Calculated properties

At the HSE06 level, a Ti–F defect pair (Ti$_\text{Zr}$–F$_\text{i}$) in monoclinic zirconia (space group P2$_1$/c) (charge -2, spin 1/2, about C1 symmetry, nucleus: Zr with 7 O at 2.08 to 2.25 Å, 3.39 Å from the atom with the most spin) shows a N↑ − N↓ in the atom's Voronoi cell of 0.003 electrons, a spin-up minus spin-down s occupation in the atom's PAW sphere of 0.001 electrons and a d-projected spin magnetization within the atom's PAW sphere of 0.002 electrons.